First-principles data

| compound | space group | case | theory | volume strain εV [%] |
|---|---|---|---|---|
| sulfuric anhydride (SO3) | P-421c, tetragonal | under 3 GPa pressure | r²SCAN+D3(BJ) | -10.24 |
| WFeNi6 | P4/mmm | at 5 GPa | DFT-PBEsol | -1.961 |
| In4Al3P4As3 | R3m, rhombohedral | under 1 GPa pressure | DFT (r2SCAN) | -1.355 |
| roquesite (copper indium sulfide) | - | under 3 GPa pressure | hybrid DFT (HSE06) | -4.112 |
| PbHg2Te3 | P-3m1, trigonal | under 1 GPa pressure | DFT (r2SCAN) | -1.958 |
| Hf3RuRh2 | P4/mmm | at 4 GPa | DFT (r2SCAN) | -1.900 |
| OsBi6O12 | R-3, rhombohedral | under 4 GPa pressure | DFT (r2SCAN) | -3.796 |
| BaAg2As2 | I4/mmm, tetragonal | under 2 GPa pressure | DFT (r2SCAN) | -2.913 |